DFT results

Crystal & Case & Theory & Remark & ¹¹⁵In quadrupole coupling C_Q (eQV_zz/h) [MHz] & Quadrupolar asymmetry \\
\hline
underdense amorphous InGaZnO4 of density 5.53 g/cm³ & In atom (bonded to 5 O; 3.97 Å from the defect) at an O vacancy holding one H (charge -1; as H on metal; the missing O was bonded to 1 In and 2 Zn; nearest metals Zn at 1.2 Å, In at 1.9 Å, Zn at 2.1 Å, Ga at 3.1 Å and Zn at 3.7 Å) & r2SCAN & such values missed their lab check, which had only other elements; a learned potential made the glass; metals trap two of the electrons, and in HSE06 such forms are almost never as stable as charge +1; includes a lasting rearrangement of the glass & -146 & 0.29 \\